Simulation summary

Crystal, Space group, System, Method, Result
isolated neutral Se–Y atom pair, -, "lowest electronic state found, unrestricted calculation", scalar-relativistic r²SCAN, net number of unpaired electrons at 1.3 Å 3; net number of unpaired electrons at 1.4 Å 3; net number of unpaired electrons at 1.5 Å 3; net number of unpaired electrons at 1.6 Å 1; net number of unpaired electrons at 1.8 Å 1; net number of unpaired electrons at 2 Å 1
Rh, Fm-3m, "substitutional Ga on the Rh site at the 1/2⟨110⟩ 60° dislocation, Burgers vector b = 1/2⟨110⟩, ξ = ⟨110⟩, glide on (111), linear defect density of 1 per 8.0 Å", PBEsol, "Ga nearest-neighbour distance in bulk 2.67 Å; Lowdin charge of Ga, bulk -0.69 e"